Task: estimate the r²SCAN+rVV10 result for tetragonal Ca2Rh [I4/mmm].
Answer: average Bader volume of Ca 18.6 Å³ and average Bader volume of Rh 42.3 Å³

Task: estimate the r2SCAN result for tetragonal AgLiO [I4/mmm].
Answer: conduction-band density-of-states effective mass 0.80 m_e, conduction band effective density of states Nc at 300 K 1.8e+19 cm^-3, energy of the next conduction band above the lowest one 0.93 eV, valence-band hole effective mass 2.3 m_e, mh* (DOS) 2.3 m_e and Nv at 300 K 8.7e+19 cm^-3

Task: estimate the r2SCAN result for PbCuScSe3 [Cmcm].
Answer: computed minimum vertical band gap in the presence of SOC 1.17 eV

Task: estimate the r2SCAN result for orthorhombic As4Ca3Pt4 [Pmmm].
Answer: Fermi-level DOS projected onto Ca 3d orbitals (per eV per Ca atom) 0.18, Fermi-level DOS projected onto Pt 5d orbitals (per eV per Pt atom) 0.66, Fermi-level DOS projected onto As 4s orbitals (per eV per As atom) 0.029 and Fermi-level DOS projected onto As 4p orbitals (per eV per As atom) 0.36

Task: estimate the r2SCAN result for Zr4PtCu3 [Pmm2].
Answer: smallest copper–copper separation d_min 2.60 Å, Pt–Cu nearest-neighbor distance 2.68 Å, Zr–Cu nearest-neighbor distance 2.76 Å and Zr–Pt nearest-neighbor distance 2.76 Å

Q: What does r2SCAN give for hexagonal C2GaHf4Se [P-6m2]?
A: The interband ε2 at 3 eV is 9.4 and the interband ε2 at 5 eV is 9.2.

Q: What does r²SCAN+rVV10 give for CsTlHgSe2 [P2/c]?
A: The Vzz at the Se nucleus is 30.2 ×10²¹ V/m² and the η of the EFG at Se is 0.34.

Task: estimate the r2SCAN result for rhombohedral Co4CuTi3 [R-3m].
Answer: Fermi-level DOS projected onto Ti 3d orbitals (per eV per Ti atom) 0.47, Fermi-level DOS projected onto Co 3d orbitals (per eV per Co atom) 0.24 and Fermi-level DOS projected onto Cu 3d orbitals (per eV per Cu atom) 0.14

Task: estimate the r2SCAN result for hcp Au [P63/mmc].
Answer: C11 199 GPa, C12 150 GPa, C13 123 GPa, C33 191 GPa and C44 17.0 GPa

Q: What does r2SCAN give for hexagonal B2Rh3Yb [P6/mmm]?
A: The Fermi-level DOS projected onto Yb 5d orbitals (per eV per Yb atom) is 0.11, the Fermi-level DOS projected onto Yb 4f orbitals (per eV per Yb atom) is 2.93, the Fermi-level DOS projected onto Rh 4d orbitals (per eV per Rh atom) is 0.21 and the Fermi-level DOS projected onto B 2p orbitals (per eV per B atom) is 0.066.

Q: What does r2SCAN give for orthorhombic LaPd2Zn10 [Fmmm]?
A: The width of the photon-energy range with hyperbolic dispersion is 0.00 eV and the interband ε2 averaged over 800–2500 nm is 55.

Q: What does r²SCAN+U give for rhombohedral CrO12P3SnSr [R-3]?
A: The mean atoms-in-molecules (AIM) charge on Sr is 1.73 e, the mean atoms-in-molecules (AIM) charge on Cr is 2.02 e, the mean atoms-in-molecules (AIM) charge on Sn is 2.76 e, the mean atoms-in-molecules (AIM) charge on P is 3.90 e and the mean atoms-in-molecules (AIM) charge on O is -1.52 e.

Q: What does r2SCAN give for monoclinic Cl4CsO2Re [P21/c]?
A: The C44 is 4.4 GPa, the C55 is 3.4 GPa, the C66 is 5.5 GPa, the C15 is -1.3 GPa, the C25 is -1.7 GPa and the C35 is -1.1 GPa.

Task: estimate the r2SCAN result for orthorhombic HfSiV [Pnma].
Answer: volume-specific absorption cross-section σ_abs/V of a small sphere in H₂O (400–700 nm) 13 μm²/μm³ and volume-specific absorption cross-section σ_abs/V of a small sphere in H₂O (700–1350 nm) 5.0 μm²/μm³

Task: estimate the r2SCAN result for cubic AuLaYZn [F-43m].
Answer: L* 76, a* 5, b* -4 and CIE 1976 a,b chroma 6

Task: estimate the HSE06 result for Rb2Mn(SO4)2·6H2O [P21/c].
Answer: computed VBM–CBM gap 5.3 eV

Task: estimate the r2SCAN result for triclinic C12H8N6O2S2 [P-1].
Answer: Eg (r2SCAN, no SOC) 0.81 eV

Q: What does r²SCAN+rVV10 give for AgAlBr2Cl2 [P1]?
A: The hole effective mass at 17° from [111] is 2.2 m_e, the hole effective mass at 20° from [1−1−1] is 7.0 m_e and the hole effective mass at 16° from [01−1] is 13 m_e.

Q: What does r2SCAN give for monoclinic K4Mo2O6S2·3H2O [C2/c]?
A: The ΔE(VB1–VB2) is 0.00 eV.

Task: estimate the r2SCAN result for hexagonal C2Hf4SnZn [P-6m2].
Answer: DOS at the Fermi level 0.29 per eV per atom

Q: What does r2SCAN give for ScMgCo4 [F-43m]?
A: The enthalpy of formation is -0.2 eV/atom.

Task: estimate the r²SCAN+rVV10 result for vacancy-ordered double perovskite I6Rb2Te [P4/mnc].
Answer: CBM effective mass 0.51 m_e

Task: estimate the r²SCAN+rVV10 result for rhombohedral CuSbTe2 [R-3m].
Answer: mean atomic volume 25 A^3/atom

Q: What does r²SCAN+rVV10 give for rhombohedral CaSb2Sn2 [R-3m]?
A: The enthalpy of formation is -0.5 eV/atom.